formula	symmetry	case	method	remark	result	experimental value
BaCu3Al2 intermetallic	Cmcm	-	r2SCAN	-	G 35 GPa; Young's modulus 90 GPa	-
RbSc3Ta2Te2O16	P2/c	-	r2SCAN	-	compression modulus 121 GPa	-
γ-Fe2SiO4	Fd-3m	-	r²SCAN+U	-	E_f -2.19 eV atom⁻¹	formation enthalpy -2.1787 eV/atom (γ, 298 K)
SnCdAg2Te2Se2	Fmm2	hydrogen interstitial defect	a hydrogen-like model (on r²SCAN+rVV10's band mass)	a hydrogen-like estimate	min(ET − EV, EC − ET) for the deepest defect level 0.01 eV; donor CTL below the CB minimum 0.01 eV	-
InCuSiS4	I-4	-	GLLB-SC	-	calculated minimum direct gap minus fundamental gap from GLLB-SC 0.00 eV	-
HgZnAs4	P21/c	-	HSE06	-	calculated direct gap Eg^dir 0.76 eV; ρ_calc 6.15 g/cc	-
thallium strontium vanadium oxide (TlSrVO4)	P2_12_12_1	-	r2SCAN	-	calculated energy gap 3.46 eV	-
YKGeS3	P2_1/m	-	r²SCAN+rVV10	-	weighted surface energy of the Wulff shape 0.35 J/m2; Wulff area fraction of the main facet family 46 %; Wulff shape flatness 1.75; degree of elongation of the equilibrium particle shape 1.28; sphericity of the equilibrium crystal shape 0.81; formation energy of a 5-nanometer particle -1.459 eV atom⁻¹	-
magnesium cadmium tin selenide (Mg5Cd24SnSe30)	C2	gap: own, wavelength: 589, thickness: 500	r²SCAN with independent particles and HSEsol's gap, at long wavelengths	-	independent-particle refractive index in the long-wavelength limit 2.48; zero-frequency birefringence at the independent-particle level 0.006	-
indium gallium sulfide (InGaS2)	Pmn2_1	(010) face	r²SCAN+rVV10	-	IP 6.53 eV	-
scandium hafnium tantalum silicide (Sc2Hf2TaSi3)	Cmcm	-	PBEsol	-	G 80 GPa; Young's modulus 201 GPa	-
cadmium indium zirconium sulfide (CdIn2ZrS6)	I4_1/amd	-	r²SCAN+rVV10	-	net spin moment 0.00 μ_B/atom	-
Th2HfSe6	P-31m	-	r²SCAN+rVV10	-	compression modulus 29 GPa	-
LaNiGa intermetallic	P2_1/c	(11-1) face, without spin polarization	r2SCAN	-	E_surf 1.19 J/m2	-
cesium zinc titanium selenide (Cs2ZnTiSe4)	Fddd	elements: metals	r²SCAN+rVV10	-	lowest E_f (antisite pair) 1.09 eV	-
VCoP	Pnma	-	r2SCAN	-	net spin moment 0.00 μ_B/atom	-
Mg3Ca3Te2O12	Ia-3d	-	r2SCAN	-	G 65 GPa; Young's modulus 162 GPa	-
sodium magnesium nitride (NaMgN)	P4/nmm	-	r2SCAN	-	volume 13.5 A^3/atom	-
Fe8Ga intermetallic	C2/m	(010) face	r2SCAN	-	E_surf 2.34 J/m2	-
tin sulfide (SnS)	P2_13	-	r²SCAN+rVV10	-	net spin moment 0.00 μ_B/atom	-
SnHPO3	P-1	-	r2SCAN	-	ρ_calc 2.98 g/cc; energy above the convex hull of competing phases 36 meV atom⁻¹; cohesive energy Ec 4.52 eV atom⁻¹	-
PaAl2 intermetallic	P6/mmm	-	r2SCAN	-	ρ_calc 7.83 g/cc; energy above the convex hull of competing phases 48 meV atom⁻¹; cohesive energy Ec 4.81 eV atom⁻¹; electronic density of states at the Fermi level N(EF) 0.76 per eV per atom	-
vanadium oxide (VO)	Pmmn	(010) face, on: cation	r²SCAN+U	-	H adsorption energy at a metal or metalloid cation site 0.04 eV; adsorption energy for OH bound to a cationic metal or metalloid centre -1.13 eV; E_ads(H) − E_ads(OH) on a metal or metalloid cation 1.17 eV	-
sodium lithium sulfide (NaLiS)	Pnma	-	r2SCAN	-	volume 17.0 A^3/atom	-